{"formula": "(0 1 0)-oriented BaCu₂Ga₅ surface", "sg": "Immm", "case": "thickness t = 10.6 Å", "xc": "HSE12s", "DOS within ~0.2 eV of EF [states/eV per atom]": 0.278}
{"formula": "(10-10)-oriented FePt₂ surface", "sg": "P6₃/mmc", "case": "thickness t = 14.9 Å", "xc": "DFT-HSE06", "DOS within ~0.2 eV of EF [states/eV per atom]": 0.350, "spin polarisation in the vicinity of the Fermi level [%]": -29.95, "maximum atom-resolved spin moment [μB]": 3.679}
{"formula": "Ba₄Au₃", "case": "(10-11)-oriented film, thickness t ≈ 9 Å", "xc": "DFT-PBEsol", "DOS within ~0.2 eV of EF [states/eV per atom]": 0.975}
{"formula": "NiSn₄", "sg": "P4/nbm", "xc": "N12", "DOS within ~0.2 eV of EF [states/eV per atom]": 0.493}
{"formula": "Pu2Ni2Sn", "sg": "P4/mbm", "case": "(100) surface, 10.6 Å film", "xc": "DFT-PBEsol", "remark": "not the ground state", "DOS within ~0.2 eV of EF [states/eV per atom]": 3.300, "spin polarisation in the vicinity of the Fermi level [%]": 86.61, "maximum atom-resolved spin moment [μB]": 4.960}
{"formula": "(1 1 0)-oriented quaternary Heusler TiFeCoSn surface", "case": "thickness t = 6.3 Å", "xc": "DFT-r2SCAN", "remark": "doubtful", "DOS within ~0.2 eV of EF [states/eV per atom]": 0.660, "spin polarisation in the vicinity of the Fermi level [%]": -23.72, "maximum atom-resolved spin moment [μB]": 2.912}
{"formula": "(1 0 1)-oriented Rh₂AgZn₃ surface", "sg": "P4/mmm", "case": "thickness t = 11.5 Å", "xc": "WC", "DOS within ~0.2 eV of EF [states/eV per atom]": 0.381}
{"formula": "(11-20)-oriented Zr₂PtPdGa₂ surface", "sg": "P-6m2", "case": "thickness t = 4.5 Å", "xc": "DFT-r2SCAN", "DOS within ~0.2 eV of EF [states/eV per atom]": 0.949}
{"formula": "perovskite SrIrO3", "sg": "Pnma", "case": "(001) surface, 5.5 Å film", "xc": "DFT-r2SCAN", "DOS within ~0.2 eV of EF [states/eV per atom]": 0.652}
{"formula": "(1 0 0)-oriented TiPd₂Au₄ surface", "sg": "C2/m", "case": "thickness t = 13.5 Å", "xc": "DFT-HSE06", "DOS within ~0.2 eV of EF [states/eV per atom]": 0.371}
{"formula": "Co₂PtTe₆", "sg": "P-31m", "xc": "DFT-PBEsol", "DOS within ~0.2 eV of EF [states/eV per atom]": 0.500, "Hill shear modulus [GPa]": 31.72, "aggregate Young's modulus Y (VRH) [GPa]": 81.76, "C11 [GPa]": 143.7, "C12 [GPa]": 62.08, "C13 [GPa]": 38.27}
{"formula": "Y₆GaAs₂", "case": "(10-10)-oriented film, ca. 14 Å thick, in the ordered crystal's own setting, outermost Y sites occupied by Sc", "xc": "DFT-r2SCAN", "DOS within ~0.2 eV of EF [states/eV per atom]": 1.065}
{"formula": "(10-10)-oriented Hf₆AlAs₂ surface", "sg": "P-62m", "case": "thickness t = 6.3 Å", "xc": "DFT-HSE06", "DOS within ~0.2 eV of EF [states/eV per atom]": 0.590}
{"formula": "Ti₃Ir", "sg": "Immm", "xc": "DFT-PBEsol", "DOS within ~0.2 eV of EF [states/eV per atom]": 1.044, "average Fermi velocity [10⁵ m/s]": 2.814, "Hill shear modulus [GPa]": 82.14, "aggregate Young's modulus Y (VRH) [GPa]": 212.9, "isotropic Poisson ratio (VRH)": 0.296, "longitudinal wave velocity of the polycrystalline aggregate [km s⁻¹]": 5.552}
{"formula": "RhPt₄Al₅", "sg": "P4/m", "xc": "r²SCAN-L", "DOS within ~0.2 eV of EF [states/eV per atom]": 0.344}
{"formula": "YRhAu₂", "sg": "I-4m2", "xc": "DFT-HSE06", "DOS within ~0.2 eV of EF [states/eV per atom]": 0.281, "average Fermi velocity [10⁵ m/s]": 6.904}
{"formula": "(0 0 1)-oriented Ca₈PtIn₂ surface", "sg": "C2/m", "case": "thickness t = 20.2 Å", "xc": "DFT-HSE06", "DOS within ~0.2 eV of EF [states/eV per atom]": 0.695}
{"formula": "(1 0 0)-oriented HfNiGe₂ surface", "sg": "P4/nmm", "case": "thickness t = 5.7 Å", "xc": "SOGGA", "DOS within ~0.2 eV of EF [states/eV per atom]": 0.596}
{"formula": "(1 0 0)-oriented ZrCuGeAs surface", "sg": "P4/nmm", "case": "thickness t = 3.7 Å", "xc": "optPBE-vdW", "DOS within ~0.2 eV of EF [states/eV per atom]": 0.454}
{"formula": "(1 0 0)-oriented PdAu₄In surface", "sg": "C2/m", "case": "thickness t = 13.0 Å", "xc": "DFT-r2SCAN", "DOS within ~0.2 eV of EF [states/eV per atom]": 0.338}
{"formula": "Rh8Pd", "sg": "I4/mmm", "case": "(100) surface, 8.0 Å film", "xc": "DFT-HSE06", "DOS within ~0.2 eV of EF [states/eV per atom]": 0.901}
{"formula": "ScPd5Zn4", "sg": "P4/mmm", "xc": "DFT-r2SCAN", "DOS within ~0.2 eV of EF [states/eV per atom]": 0.316}
{"formula": "Co2Pd", "sg": "P-62m", "case": "(10-10) surface, 15.5 Å film", "xc": "DFT-PBEsol", "DOS within ~0.2 eV of EF [states/eV per atom]": 1.039, "spin polarisation in the vicinity of the Fermi level [%]": -71.15, "maximum atom-resolved spin moment [μB]": 2.000}
{"formula": "(1 0 0)-oriented Zr₂InAl surface", "sg": "I4/mmm", "case": "thickness t = 4.3 Å", "xc": "DFT-PBEsol", "DOS within ~0.2 eV of EF [states/eV per atom]": 1.907}